First-principles data

Q: What does r²SCAN give for Y$_{2}$Na$_{5}$Te$_{4}$Cl$_{3}$ (P3m1, trigonal)?
A: The net moment is 0.0 μB per atom.

Q: What does r²SCAN give for V2BS (P63/mmc)?
A: The net moment is 0.0 μB per atom.

Task: estimate the r²SCAN result for AlBeF$_{5}$ (I$\bar{4}$, tetragonal).
Answer: net moment 0.0 μB per atom

Task: estimate the r²SCAN+rVV10 result for U$_{3}$ScSb$_{2}$Te$_{3}$ (P6$_{3}$/mcm, hexagonal).
Answer: net moment 1.1 μB per atom

Q: What does r²SCAN give for GdLiO$_{2}$ (Cmc2$_{1}$, orthorhombic)?
A: The net moment is 0.0 μB per atom.

Task: estimate the r²SCAN+rVV10 result for Ru$_{2}$Nb$_{4}$C (P4/mmm, tetragonal).
Answer: net moment 0.0 μB per atom

Task: estimate the r²SCAN result for Zn$_{2}$AuGd (Fm$\bar{3}$m, cubic).
Answer: net moment 0.0 μB per atom

Q: What does r²SCAN give for PdCuCsF$_{6}$ (C2/c, monoclinic)?
A: The net moment is 0.0 μB per atom.